r2SCAN run on S diffusion along the coincidence-site-lattice interface between Cu(111) and O-terminated α-quartz SiO2(0001), 4:1 coincidence cell, rotation angle 0°, SiO2 strained by 2.8% and 2.8% (remark: this method missed its lab check; an idealized interface) finished: migration barrier of the S_Cu–V_Cu complex in the [-101] direction = 1.13 eV, migration barrier of the S_Cu–V_Cu complex in the [1-21] direction = 1.13 eV
r2SCAN run on S transport along the coincidence interface of Cu(111) with TaN(0001) of WC type, N-terminated, 4:3 coincidence cell, rotation angle 30°, TaN strained by -0.6% and -0.6% (remark: this method missed its lab check; an idealized interface) finished: migration barrier of the S_Cu–V_Cu complex in the [-101] direction = 0.88 eV, migration barrier of the S_Cu–V_Cu complex in the [1-21] direction = 0.88 eV